DFT results

tetragonal (P4mm) PbTiO$_3$(001) sandwiched between SrO-terminated SrRuO$_3$(001) electrodes under short-circuit conditions, 17 cation planes thick, ending in TiO2, cubic perovskite SrRuO3 strained to fit the film, abrupt single-domain model, with Al in place of all the outermost cations at its top interface, polarized toward the top interface, reached by spontaneous reversal from the opposite polarity | r²SCAN+rVV10 (remark: not checked against measurements) | perpendicular strain ε$_⊥$ at the centre of the film, measured from bulk with the same in-plane lattice: -1.7 % | mean out-of-plane polar cation–anion off-centring in the bulk material: 0.41 Å
3R-molybdenum disulphide [R3m], H interstitial (H$_{\mathrm{i}}$) | DD-RSH-CAM | shortest H–S bond length, q = +1: 1.36 Å | shortest H–S bond length, q = 0: 1.38 Å | shortest H–S bond length, q = -1: 1.41 Å
one Ru atom on free-standing pristine monolayer 1H-MoS$_2$, at 4% biaxial tension | rev-vdW-DF2 on r²SCAN+rVV10 geometries (remark: the same calculation in r2SCAN+rVV10 missed its lab check) | depth of the deepest binding site below the free-atom energy (positive if bound): 3.70 eV | E$_{TS}$ − E$_{free}$ atom for penetration through the sheet: -2.45 eV
CH$_3$-functionalized a-SiO$_2$ with 4.1 Si-CH$_3$ sites per nm², C atom (in a molecule with no bond to the surface; bonded to 2 C and S) of intact adsorbed PhSH, coverage 0.69 per nm² | PBEsol ΔSCF on r²SCAN+rVV10 geometries (remark: not checked against measurements; one small patch, and a learned potential made the glass) | core-level C 1s binding-energy shift (relative to C bonded to 2 C and S in gaseous PhSH): -1.09 eV
SiFClI + Cl channel of gas-phase SiFCl$_2$I dissociation | CCSD(T)//ωB97X-D3(BJ) (remark: not checked against measurements) | bond strength (BDE, 0 K): 4.67 eV
gaseous YMeCl2, name: dichloro(methyl)yttrium | ωB97M-V//ωB97X-D3(BJ) | change in cation energy upon geometry optimization from the neutral structure: -0.94 eV | energy change of the anion on relaxation from the neutral geometry: -0.13 eV
SiO$_2$ on (001)-oriented Si$_{0.5}$Ge$_{0.5}$ strained to match the silicon lattice, interstitial H (charge +1; 4.8 Å into the amorphous SiO2 from the interface; nearest its centre are H at 0.0 Å, O at 1.0 Å and O at 1.4 Å) in a stack | PBEsol on HSE06 geometries (remark: atoms' shifts narrowly missed their lab check; one small model of the interface; the alloy is an ordered stand-in) | initial-state Si 2p XPS shift produced by the defect at a single atomic site 2.5 Å from its center: 1.11 eV | initial-state O 1s XPS shift produced by the defect at a single atomic site 2.7 Å from its center: 1.09 eV | initial-state O 1s XPS shift produced by the defect at a single atomic site 2.8 Å from its center: 0.95 eV | initial-state O 1s XPS shift produced by the defect at a single atomic site 3.0 Å from its center: 0.80 eV | initial-state Si 2p XPS shift produced by the defect at a single atomic site 3.1 Å from its center: 0.84 eV | initial-state O 1s XPS shift produced by the defect at a single atomic site 3.2 Å from its center: 1.02 eV
an isolated pair of neutral Co and Kr atoms, lowest electronic state found, head-on collision, by centre-of-mass energy | scalar-relativistic MP2 (remark: not checked against measurements; less sure, as one determinant describes the pair poorly; far from CCSD(T), as second order isn't enough) | internuclear separation at closest approach for E = 10 eV: 1.521 Å
Al adatom on a free-standing 1T-PtS$_2$ monolayer with a nearest-neighbour S divacancy across the layer, one vacancy in the top and one in the bottom face | RPBE on r²SCAN+rVV10 geometries (remark: not checked against measurements; the empty opening is metastable; a trap on the path costs more to leave; leaving the opening costs more) | out-of-plane migration barrier through the layer from the landing site: 0.51 eV
bare Mo(110), reaction Hf(NMe2)4 → Hf(NMe2)3* + NMe2* (Hf(NMe2)4 = tetrakis(dimethylamido)hafnium) at a full inhibitor layer of butanethiol (bound by BuSH → C4H9S* + ½ H2; 5.9 per nm²), less one molecule per cell,, 1.54 nm² cell, gas at 10 Pa | transition-state theory on rev-vdW-DF2//r²SCAN+rVV10 (remark: not checked against measurements; a surface atom is drawn up, over an unknown barrier; from a constrained structure, not a true saddle; with estimated vibrations) | log k (base 10, k in s⁻¹) for the surface reaction from the adsorbed state at 250 °C: -52.0
InGaZnO4 [P2/m], Mg on Zn's site next to interstitial F, Ga and Zn ordered in rows, charge 0, spin 1/2, about C1 symmetry, nucleus: Zn with 5 O at 1.96 to 2.08 Å, 2.08 Å from the atom with the most spin | r²SCAN on HSE06 geometries (remark: a lower, rearranged state exists; the isotropic part lacks core polarization) | isotropic part of the zinc-67 hyperfine coupling: -22.9 MHz | Zn-67 anisotropic HFCC A$_{dip}$ (A∥ = A$_{iso}$ + 2A_dip): 1.99 MHz
ZnBr + Br channel of gas-phase ZnBr$_2$ dissociation | CCSD(T)//ωB97X-D3(BJ) (remark: not checked against measurements) | bond strength (BDE, 0 K): 3.90 eV
bixbyite indium(III) oxide [Ia$\bar{3}$], Br interstitial (Br$_{\mathrm{i}}$), in the lowest form on its migration path | DFT (PBEsol) (remark: a rival form or path lies close; not checked against measurements) | defect relaxation volume in charge state +1 at E$_F$ = E$_{VBM}$: 24.4 Å3 | relaxation volume of the defect with charge +1, electron chemical potential at the CBM: 29.7 Å3
a free-standing (001) film of 6 cation layers cut from monoclinic (P21/c) Hf0.5Zr0.5O2, Hf and Zr in alternate planes, 1×2 cell, bare | LDA on r²SCAN+rVV10 geometries (remark: not checked against measurements) | surface energy γ (mean of both faces): 1.78 J m⁻² | E − E(bulk monoclinic P21/c): 493.6 meV per cation | E$_{rel}$ of the parent crystal (reference: bulk monoclinic P21/c): 0.3 meV per cation | magnitude of the vacuum-level offset between the two faces: 0.00 eV
single Ag atom on free-standing 1H-MoS$_2$ monolayer with a double O_S substitution at one S column, at the transition state for passing through | r²SCAN+rVV10 | perpendicular distance from the mid-plane of the sheet: 0.00 Å | q$_{Bader}$(Ag): 0.13 e | Ag magnetic moment (Hirshfeld): 0.05 μ_B | N↑ − N↓: 1 μ_B | shortest Ag–S interatomic distance: 2.35 Å | shortest Ag–Mo interatomic distance: 2.43 Å
reaction Ti(N(CH3)2)4(g) + 3 Al(CH3)3(g) + 5/2 H2(g) → Al3Ti(s) + 4 CH3NCH2(g) + 9 CH4(g) | r²SCAN+rVV10//rev-vdW-DF2 (remark: this method missed its lab check, putting depositions too far uphill) | reaction energy from total electronic energies: -1.02 eV | free energy of reaction, ΔG$_r$, at 200 °C and a partial pressure of 1 bar for each gas: -4.26 eV | free energy of reaction, ΔG$_r$, at 300 °C and a partial pressure of 1 bar for each gas: -4.95 eV | free energy of reaction, ΔG$_r$, at 400 °C and a partial pressure of 1 bar for each gas: -5.62 eV
NiSi$_2$ (nickel disilicide), (021) facet, fluorite structure, unreconstructed, terrace ending in a whole Si-Ni-Si layer, vicinal to (111), third lowest-energy edge termination in PBEsol at midway chemical potentials, whose least coordinated atom is Si with 4 neighbours, stoichiometric | DFT (PBEsol) (remark: not checked against measurements) | E$_{vac}$ − E$_F$: 4.88 eV
gaseous TiCp(NH2), name: amido(cyclopentadienyl)titanium | B2GP-PLYP-D3(BJ)//ωB97X-D3(BJ) (remark: not checked against measurements; a ground state's spin is unsure; more diffuse functions might bind the anion more; the ion is at best metastable) | adiabatic EA: -0.11 eV | anion vertical electron detachment energy (VEDE): 0.01 eV
amorphous In-Ga-Zn-O (In:Ga:Zn = 2:1:1), O atom (neighbours In at 2.09 Å (which has 5 O), Ga at 2.11 Å (5 O), In at 2.28 Å (5 O), In at 2.31 Å (6 O); 2.58 Å from the defect) at an O vacancy (charge +1; the missing O was bonded to 3 In and 1 Ga; nearest metals In at 1.9 Å, In at 2.0 Å, Ga at 2.4 Å, In at 2.8 Å and Zn at 3.3 Å) | r2SCAN meta-GGA (remark: a learned potential made the glass; it may ionize in a larger cell; this form is never the stable one in HSE06) | l = 0 component of the spin population in the atom's PAW augmentation sphere: 0.008 electrons | p-electron spin moment of the atom within its PAW sphere: 0.044 electrons
Ti adatom on freestanding monolayer 1T-SnSe$_2$ | r²SCAN+rVV10 (remark: a shallow level, mostly set by the cell's size; depends on the cell's size; the same atoms are lower as another defect; such values missed their lab check) | (1+/0) defect level above the top of the valence band: 0.68 eV | (1+/0) defect level below the bottom of the conduction band: 0.42 eV | ε(+1/0) − E$_{vac}$: -5.66 eV
CH$_3$CH* dissociation to CH$_2$CH* + H* on the IrAl(110) surface exposing both Al and Ir | harmonic transition-state theory on rev-vdW-DF2 (remark: this method missed its lab check on barriers) | log10(k$_f$/s⁻¹) at 200 °C: 7.9 | log10(k$_f$/s⁻¹) at 300 °C: 8.7 | log10(k$_f$/s⁻¹) at 400 °C: 9.3 | log10 of the backward rate constant in site⁻¹ s⁻¹ at 300 °C and unit coverages: 3.6
gas-phase ion-pair formation e⁻ + GaMe2(OiPr) → GaMe2⁺ + OiPr⁻ + e⁻ | B2GP-PLYP-D3(BJ)//ωB97X-D3(BJ) (remark: not checked against measurements) | thermochemical onset at 0 K: 8.33 eV
a 3-layer stack of GaSe in AbbA BccB CbbC stacking, sites lettered from the bottom, anions in capitals | optB86b-vdW (remark: not checked against measurements) | difference in mean electrostatic potential at the atomic sites (layer 2 minus layer 1, counted from the bottom): -14.8 mV | difference in mean electrostatic potential at the atomic sites (layer 3 minus layer 2, counted from the bottom): -9.7 mV
vapor-phase Ti(SiCl$_3$)Cl$_3$ splitting into neutral TiCl$_3$ and SiCl$_3$ fragments | ωB97M-V//ωB97X-D3(BJ) (remark: not checked against measurements) | bond strength (BDE, 0 K): 1.65 eV
the gas-phase ligand exchange RhCl3 + BH3 → RhHCl2 + BH2Cl | transition-state theory with Eckart tunneling on PW6B95-D3(BJ)//ωB97X-D3(BJ) (remark: not checked against measurements; in ωB97M-V at 300 °C it's limited by collisions, so only an upper bound; a ground state's spin is unsure; part of the path wasn't followed, so the barrier may be higher; needs a change of spin, so may be far slower; overstated, as the saddle lies below the reactants) | log10(k$_∞$/cm³ molecule⁻¹ s⁻¹) at 100 °C on the singlet surface: -9.2 | log10(k$_∞$/cm³ molecule⁻¹ s⁻¹) at 200 °C on the singlet surface: -9.2 | log10(k$_∞$/cm³ molecule⁻¹ s⁻¹) at 300 °C on the singlet surface: -9.1 | log10(k$_∞$/cm³ molecule⁻¹ s⁻¹) at 400 °C on the singlet surface: -9.1
one Sb atom on free-standing monolayer 1H-MoS2 with two S vacancies, one in each face and as close as they can be | RPBE on r²SCAN+rVV10 geometries (remark: the same calculation in r2SCAN+rVV10 missed its lab check) | depth of the deepest binding site below the free-atom energy (positive if bound): 2.06 eV | E$_{TS}$ − E$_{free}$ atom for penetration through the sheet: 1.98 eV | ΔE at the most stable site, relative to an adatom on the defect-free sheet: -2.26 eV | saddle-point energy for permeation through the sheet, relative to an adatom on the pristine sheet: 1.78 eV
van der Waals heterostructure of monolayer MoSe$_2$ on polar monolayer Ga$_2$Se$_3$ (α-In$_2$Se$_3$ structure), 2×2 on √3×√3 cells, rotated by 30°, the polar layer strained to fit, the polar layer's dipole away from MoSe2, which lies on its sixfold side | optB86b-vdW (remark: not checked against measurements) | binding energy per area between adjacent layers: 19.32 meV/Å² | interlayer distance between facing atomic planes: 3.400 Å | electrostatic potential offset of the upper vacuum from the lower vacuum: -1.049 V
SiMe3(NHSiMe3) adsorbed on bare Ta(110), coverage 0.81 per nm², intact | rev-vdW-DF2 | shortest N_ads–Ta_surf bond distance: 2.42 Å
amorphous Si$_3$N$_4$ surface with 4.3 NH$_2$ and 4.3 NH groups per nm², C atom (in C6H10; bonded to 2 C, and to N of the surface) of reacted 3-hexyne (inserted into a surface Si-N bond), coverage 0.86 per nm² | r²SCAN on r²SCAN+rVV10 geometries (remark: one small patch, and a learned potential made the glass; the surface is metastable, as it has a lower form; other products may be lower) | Bader effective charge of carbon in the ground state: 0.27 e | final-state Bader charge of C, including the core-hole charge: -0.79 e | screening electrons gained by the adsorbate with the core hole (Bader count, which overstates charge transfer): 0.87
dissociative electron attachment to gas-phase RuHCl$_2$ yielding RuHCl⁻ + Cl | CCSD(T)//ωB97X-D3(BJ) (remark: not checked against measurements) | thermochemical onset at 0 K: 1.55 eV
hydroxylated (0001) surface of α-Al$_2$O$_3$ with a bridging OH density of 15.3 nm⁻², reaction O-H* + SiH2Cl2 → O-SiH2Cl* + HCl (first ligand exchange), 1.37 nm² cell | transition-state theory on HSE06-D3(BJ)//r²SCAN+rVV10 (remark: r2SCAN+rVV10 missed its lab check on barriers; the products lie above the transition state) | log10 of the number of barrier crossings per second per free site from the gas at 1 Torr, 300 °C: 4.4 | log10 of the number of barrier crossings per second per free site from the gas at 1 Torr, 400 °C: 3.8 | log10(k/s⁻¹) from the adsorbed state at 100 °C: 9.3 | log10(k/s⁻¹) from the adsorbed state at 200 °C: 9.9 | log10(k/s⁻¹) from the adsorbed state at 300 °C: 10.3 | log10(k/s⁻¹) from the adsorbed state at 400 °C: 10.5
GaAs (gallium(III) arsenide), complex formed by a Ga-site vacancy and a H interstitial (V$_{\mathrm{Ga}}$–H$_{\mathrm{i}}$), charge -1, spin 1/2, about Cs symmetry, nucleus: Ga with 4 As at 2.43 to 2.48 Å, 2.43 Å from the atom with the most spin, mean of 2 alike | DD-PBE0 on HSE06 geometries (remark: probably depends on the cell's size; rough, as it's sensitive to the k-mesh; the isotropic part lacks core polarization) | A$_{iso}$(⁶⁹Ga): -20.7 MHz | b(⁶⁹Ga) (axial hf term, A∥ = a + 2b): 1.84 MHz